DFT results

Na2Sr2CS [P-6], +3% uniaxial strain along [0001]; SevenNet-l3i5+D3(BJ) (machine-learned potential); E$_{strained}$ − E$_{unstrained}$ 3.037 meV atom⁻¹; uniaxial stress σ (positive in tension) 1.513 GPa
MoWO$_5$ [Amm2], +1.2% (001) biaxial strain; SevenNet-0 (machine-learned potential); E$_{strained}$ − E$_{unstrained}$ 4.596 meV atom⁻¹; average in-plane stress (tensile positive) 4.261 GPa